First-principles data

reaction AlH(N(CH3)2)2* → Al(N(CH3)2)2* + H* on Al/Ru-terminated RuAl(110) by optB88-vdW//rev-vdW-DF2 (remark: this method puts whole depositions too far uphill) → ΔE of reaction with adsorbates at infinite separation 0.25 eV
reaction 2 MoOCl4(g) + 3 H2(g) → Mo(s) + MoO2Cl2(g) + 6 HCl(g) by ωB97M(2) with measured sublimation enthalpies (remark: the same calculation in ωB97M-V missed its lab check) → ΔrH(298 K) -0.61 eV
first transition state in the aqueous cleavage of the Si-O bond of SiH2(SiH3)-OH (a cluster model of silicon) by F⁻, 3 further explicit waters, etchant at 1 mol/L, associative path; at this point: Si-F forms by B3LYP-D4/C-PCM → Si–O_LG distance (LG: leaving group) 1.690 angstrom, imaginary frequency (absolute value) 114 cm^-1, d(Si–F) of the forming bond 2.261 angstrom, angle between the forming bond and the leaving-group bond 79 degrees
organosilicate glass (SiCOH) with 25% of its bridges as Si-CH₂-Si (Si₃₂C₁₆O₄₈H₃₂ model), reaction Si-C + H2S → Si-SH + H-C of one molecule with one Si-C bond, attack at the Si of one SiO3C1 unit, 1.84 Å bond taken as typical, leaving C attached to 2 H and 2 Si at 110°, 110° and 110° to this bond by r2SCAN+rVV10 (remark: the glass is a bond-switching model) → theoretical E_LUMO − E_HOMO at Γ for the starting cell without the molecule 5.35 eV, theoretical cell bandgap at the Γ point with the molecule adjacent, prior to reaction 5.25 eV, theoretical zone-centre energy gap of the cell at the reaction's saddle point 3.39 eV, theoretical supercell band gap at Γ in the product state 5.00 eV
N(CH₃)₂-precovered (3.9 nm⁻²), Si-terminated NbSi₂(101̄2) with adsorbed CH₃, supercell area of 1.53 nm² by rev-vdW-DF2 → q_Bader(ads) -0.70 e, ΔWF on adsorption -0.11 eV, upper end of the adsorbate's harmonic vibrational spectrum 3070 cm^-1
freestanding (100)-oriented antipolar Pbca Hf₀.₅Zr₀.₅O₂ thin film with a thickness of 6 cation layers, indexed with a = 10.0 Å, b = 5.2 Å, c = 5.1 Å, Hf and Zr on alternating planes, each surface with 2 NH in place of O per 27 Å² by r2SCAN on r2SCAN+rVV10 geometries (remark: not checked against measurements; the bare film is only metastable) → E_sub per O replaced by NH (referenced to the clean slab, NH₃ consumed, H₂O formed, negative if favored) 0.936 eV
uncovered (111) face of iridium, N atom (in C8H20N2Si; bonded to 2 C and Si) of reacted SiH2(NEt2)2 (split into C8H20N2Si (on Ir) and 2 × H (on Ir)), θ = 0.63 nm⁻² by PBEsol ΔSCF on r2SCAN+rVV10 geometries (remark: not checked against measurements; other products may be lower) → core-level N 1s binding-energy shift (relative to N bonded to 2 C and Si in gaseous SiH2(NEt2)2, after adding the adsorbate-free surface's work function) 0.09 eV
hydroxylated rutile SnO₂(110) with 4.7 terminal and 4.7 bridging OH per nm², surface O atom (bonded to H and Sn, and to Ga of the adsorbate; donating an H bond to O; 0.1 Å above the adsorbate-free surface's top heavy atom) beside the adsorbed product of the step O-H* + GaEt3 → O-GaEt2* + C2H6, θ = 0.78 nm⁻² by r2SCAN ΔSCF on r2SCAN+rVV10 geometries (remark: its lab check passed, but had no case like this; the product may have lower forms) → binding energy Eb of the oxygen 1s level with respect to the vacuum level of the surface without adsorbates (calibrated to one measured line) 537.18 eV, O 1s CLS relative to the substrate component 1.18 eV, initial-state component of the O 1s binding energy shift with respect to the substrate line 0.26 eV, screening component of the substrate-referenced oxygen 1s binding-energy shift 0.92 eV
titanium disilicide [Fddd, No. 70], randomly distributed substitutional Ga on Si sites, c = 11.9/100 per lattice site, or 18% relative to Si sites only by r2SCAN on PBEsol geometries → approximate Ti share of the projected DOS at the Fermi level 78 %, approximate Si share of the projected DOS at the Fermi level 13 %, approximate Ga share of the projected DOS at the Fermi level 9 %
amorphous In-Ga-Zn oxide (In:Ga:Zn = 5:1:3), In atom (bonded to 6 O; 3.59 Å from the defect) at an O vacancy with one H 3.8 Å away (charge -1; as H on metal; the missing O was bonded to 1 Ga and 2 Zn; the metals nearest to the vacant site are In at 1.6 Å, In at 1.8 Å, Zn at 1.9 Å, Zn at 3.5 Å and In at 3.6 Å) by LAK on r2SCAN geometries (remark: such values missed their lab check, which had only other elements; a learned potential made the glass; it may ionize in a larger cell; metals trap two of the electrons, and in HSE06 such forms are almost never as stable as charge +1) → C_Q(¹¹⁵In) -225 MHz
rutile germanium oxide, substitutional Fe on the Ge site, charge -1, spin 5/2, about D2h symmetry, nucleus: O with 2 Ge at 1.83 Å and 1 Fe at 1.99 Å, 1.99 Å from the atom with the most spin, mean of 2 alike by HSE → smallest-magnitude principal value of the ¹⁷O hyperfine tensor -13.0 MHz, ¹⁷O principal hyperfine coupling constant (middle by magnitude) -14.7 MHz, oxygen-17 hyperfine interaction tensor eigenvalue farthest from zero -20.6 MHz, core contribution to the ¹⁷O Fermi contact term 1.92 MHz
HO₂⁻-induced Ti–O scission in Ti(OH)₃-OTi(OH)₃ (a cluster mimicking TiO₂) in aqueous medium via a pathway that preserves the reagent's O–O bond, extra explicit waters: 3, etchant: 1 M, path: new group binds to the metal first by r2SCAN-D4/SMD//B3LYP-D4 (remark: this method missed its lab check; includes the metal's uptake of water; the metal may hold too few waters; forms with a further bridge, which can be much lower, were left out) → Gibbs free energy of the fourth transition state (Ti-O bond cleavage) relative to the separated reactants at 25 °C -45.7 kJ mol⁻¹
a-SiO₂ (4.1 F/nm²), etch step (*O)3SiF + HCl(g) → (*O)2SiClF + *OH (HCl breaking the Si-O back bond), site: Si, initial bonds: F 1.56 Å, O 1.61 Å, O 1.62 Å, O 1.64 Å, bond broken: 1.64 Å, cell area: 1.45 nm² by r2SCAN+rVV10 (remark: one patch of a glass that a learned potential made; one site of one small amorphous model; the surface is metastable, as it has a lower form; charges from the smooth valence density) → net Bader charge on the O atom involved in the reaction at the transition state -1.56 e, net Bader charge on the Si atom involved in the reaction at the transition state 3.22 e, net Bader charge on the Cl atom involved in the reaction at the transition state -0.66 e, net Bader charge on the H atom involved in the reaction at the transition state 0.63 e
bare Al(111), ordered monolayer of the phosphonic acid C11H25O3P (R-PO(OH)2 → RPO3H* + ½ H2, R = undecyl), 4.15 molecules per nm², 2 per cell by BEEF-vdW on rev-vdW-DF2 geometries (remark: not checked against measurements; a thicker slab binds a little more weakly) → monolayer formation energy per molecule from the uncoated substrate and the vapor (negative values favorable) -2.92 eV
NbC [Fm-3m], Mn migration by the vacancy mechanism, on Nb's site, paired with a vacancy of Nb by optB86b-vdW on r2SCAN geometries → local magnetic moment on Mn in the most stable configuration 2.39 μ_B
β-gallia [C2/m, No. 12], substitutional Be on the Ga site complexed with substitutional S on the O site, charge 0, spin 1/2, on the Ga site with 4 O at a mean 1.84 Å and the O site with 3 Ga at a mean 1.91 Å, about Cs symmetry, nucleus: Ga with 4 O at 1.83 to 1.87 Å, 3.25 Å from the atom with the most spin, mean of 2 alike by DD-PBE0 on HSE06 geometries (remark: this charge is never the stable one; the isotropic part lacks core polarization) → gallium-69 contact hyperfine constant -12.3 MHz, axial hyperfine coupling constant b of ⁶⁹Ga (with A∥ = a + 2b) 0.31 MHz
amorphous HfO₂ surface at a coverage of 6.7 F atoms per nm², C atom (bonded to H and 2 C; one of 5 alike) of intact adsorbed aniline, θ = 0.84 nm⁻² by r2SCAN ΔSCF on r2SCAN+rVV10 geometries (remark: not checked against measurements; one small patch, and a learned potential made the glass; the surface is metastable, as it has a lower form) → carbon 1s core-level binding-energy shift relative to C bonded to H and 2 C in gaseous aniline, a mean over 5 such atoms 0.82 eV, initial-state part of the C 1s shift (relative to C bonded to H and 2 C in gaseous aniline, a mean over 5 such atoms) 1.82 eV, final-state (screening) part of the C 1s shift (relative to C bonded to H and 2 C in gaseous aniline, a mean over 5 such atoms) -1.00 eV
hydroxylated wurtzite-phase ZnO(101̄0) carrying 3.0 terminal and 3.0 bridging OH with 3.0 co-adsorbed H₂O per nm², surface O atom (bonded to 2 H; accepting an H bond from O, donating an H bond to O, donating an H bond to S; 0.7 Å above the adsorbate-free surface's top heavy atom) beside reacted EtSH (split into C2H5S (on Zn) and H2O (with OH from the slab, with no bond to the surface)), θ = 0.75 nm⁻² by r2SCAN ΔSCF on r2SCAN+rVV10 geometries (remark: its lab check passed, but had no case like this; other products may be lower) → binding energy Eb of the oxygen 1s level with respect to the vacuum level of the surface without adsorbates (calibrated to one measured line) 536.85 eV, O 1s CLS relative to the substrate component 1.90 eV, initial-state component of the O 1s binding energy shift with respect to the substrate line 0.02 eV, screening component of the substrate-referenced oxygen 1s binding-energy shift 1.88 eV
amorphous indium gallium zinc oxide with an atomic ratio of In:Ga:Zn = 10:1:1, O atom (bonded to 4 In at 2.10 to 2.27 Å), pristine, quenched model 6 by r²SCAN (remark: such values missed their lab check; a learned potential made the glass) → ¹⁷O quadrupolar coupling constant C_Q 2.20 MHz, quadrupole asymmetry parameter η 0.47
C_O with added F near the a-Al₂O₃/a-InGaZnO₄ interface, z = 1.2 Å into amorphous InGaZnO₄, with z = 0 at interface 1 by HSE (remark: one site in one model) → M_tot (spin) for charge state +4 1 μ_B, Hirshfeld spin population of the most spin-polarized atom, C, charge state +4 0.49 μ_B
amorphous indium gallium zinc oxide with an atomic ratio of In:Ga:Zn = 1:1:4, O atom (neighbours Ga at 1.81 Å (which has 4 O), Zn at 1.95 Å (4 O), Zn at 1.95 Å (4 O)), sample 5, generated by quenching, no defect introduced, smeared by 1 eV, energy axis anchored to the peak position measured for ZnO by r2SCAN with a full core hole (remark: not checked against measurements; a learned potential made the glass) → O K-edge XAS peak cross-section (1st of 3 peaks) 1.06 Mb, O K-edge XAS peak cross-section (peak 2 of 3) 0.51 Mb, O K-edge XAS peak height (absolute cross section, 3rd of 3 peaks) 0.50 Mb
GaF3(01-12) at its fivefold site, ligand transfer F* + GeCl4 → Cl* + GeFCl3, which hands Cl to a top Ga atom (originally bonded to 5 F), 2.01 nm² cell by HSE06-D3(BJ)//r2SCAN+rVV10 (remark: not checked against measurements) → lowest bound-state energy found, referenced to the separated reactants -1.27 eV
germanium(II) telluride [R3m, No. 160], polar rhombohedral phase, (112̄0)[1̄101] shear, remaining stresses relaxed by r²SCAN → stored elastic energy under 1.4% shear deformation 0.7 meV atom⁻¹, stored elastic energy under 3.5% shear deformation 4.0 meV atom⁻¹, stored elastic energy under 5.2% shear deformation 8.6 meV atom⁻¹
Nb-substituted ZnO (P63mc, Zn-site dopant fraction 1.39%, dopant density 5.9×10²⁰ cm⁻³), periodic array of neutral dopants, undoped r2SCAN lattice, site symmetry m, no SOC by r²SCAN (remark: not checked against measurements; another form is close in energy, and other methods may prefer it) → Fermi energy above the conduction band edge for jellium doping of the pure host to the same electron density 1.222 eV
aluminium nitride [P6₃mc, No. 186], (0001) face, wurtzite phase, slab thickness 19.9 Å, stepped cut, in-plane cell vectors of 6.21 and 6.21 Å at 60° to each other, Al at a depth of 1.24 Å from the outermost atom on one face by r²SCAN (remark: may depend on the slab's thickness) → q_Bader 2.42 e, shortest Al-N interatomic distance 1.96 angstrom
uncovered (111) face of copper, surface Cu atom (bonded to 9 Cu, and to Nb of the adsorbate; level with the adsorbate-free surface's top heavy atom) beside intact adsorbed NbF5, θ = 1.14 nm⁻² by r2SCAN ΔSCF on r2SCAN+rVV10 geometries (remark: its lab check passed, but had no case like this) → EB(Cu 2p3/2) (EF = 0, calibrated to one experimental line) 932.71 eV, Cu 2p3/2 CLS relative to the substrate component -0.09 eV, initial-state component of the Cu 2p3/2 binding energy shift with respect to the substrate line -0.11 eV, screening component of the substrate-referenced copper 2p3/2 binding-energy shift 0.02 eV
adjacent Nb-on-Mo and F-on-S substitution pair in suspended monolayer 2H-MoS₂ by HSE (remark: such sites, shapes and spins missed their lab check) → nearest-neighbor Nb–F distance in charge state 0 2.20 angstrom, Nb Bader charge, charge state 0 1.76 e, nearest-neighbor F–Mo distance in charge state 0 2.19 angstrom, F Bader charge, charge state 0 -0.74 e, total magnetic moment (spin only) in charge state -1 1 μ_B, nearest-neighbor Nb–F distance in charge state -1 2.14 angstrom
dititanium nitride [P4₂/mnm, No. 136], vacancy-mediated migration of Y, Ti-site species + V_Ti pair, chemical-potential range cut off by elemental precipitation or spontaneous vacancies, stability against other compounds not imposed by RPBE on r2SCAN geometries (remark: the same calculation in r2SCAN missed its lab check; diffusion in real samples may be far faster) → Q with thermal equilibrium vacancies (Ti-rich limit) 5.42 eV, Q with thermal equilibrium vacancies (N-rich limit) 3.65 eV
gallium zinc oxide (amorphous, 2 Ga per 1 Zn), Zn atom (bonded to 4 O; 3.72 Å from the defect) at interstitial H (charge -1; as a hydroxyl; nearest metals Ga at 2.4 Å, Ga at 2.4 Å, Ga at 2.6 Å, Ga at 2.9 Å and Ga at 3.0 Å) by r²SCAN (remark: not checked against measurements; a learned potential made the glass; metals trap two of the electrons; includes a lasting rearrangement of the glass; without the cell's charged background, about 0.2 eV higher per unit of positive charge; with the core hole its sign may differ) → initial-state ΔBE(Zn 1s) vs. the Zn mean in the defect-free film 0.08 eV, initial-state Zn 1s core-level binding energy shift relative to the same atom in the defect-free structure 0.20 eV
Ba₄Ti₃O₁₀ (Ruddlesden-Popper), (001) thin film, biaxial strain ε = 0%, Fmm2 symmetry, ideal Ruddlesden–Popper axes, a ≤ b by DFT-LDA (remark: not checked against measurements; the cell is polar, so this may be a frozen ferroelectric's response) → ionic contribution to the polarization based on formal charges 9.5 μC/cm2
C diffusion along the Σ13 (31-40)[0001] symmetric tilt grain boundary in hcp Ru by r²SCAN (remark: this method missed its lab check) → interstitial C migration energy along [0001] 0.74 eV, interstitial C migration energy along [57̄20] 1.79 eV
cubic boron nitride, substitutional C on the N site complexed with a vacant B site, spin-1/2 center with charge -1, near-Cs symmetry by DD-PBE0 on HSE06 geometries → sum of B atomic spin populations -0.01 electrons, sum of C atomic spin populations -0.02 electrons, sum of N atomic spin populations 1.03 electrons